First-principles data

Compound; Space group; Case; Method; Remark; Result
Zr₃NbAg₂; P4/mmm; lattice fixed to that of Zr₃NbPd₂; PBEsol; -; "DOS near EF (about ±0.2 eV) 1.085 states/eV per atom; polarization-averaged intraband plasma energy 3.941 eV; ab-plane unscreened plasma frequency 4.237 eV; unscreened plasma frequency along c 3.270 eV; product of resistivity and electron mean free path, averaged over directions 11.19 10⁻¹⁶ Ω m²; (ρλ)_ab 9.739 10⁻¹⁶ Ω m²"
Si₅C₃Ge₂; Imm2; -; r2SCAN; doubtful: it relaxed to a cell whose proportions differ from the given one's by over 8%; DOS near EF (about ±0.4 eV) 0.094 states/eV per atom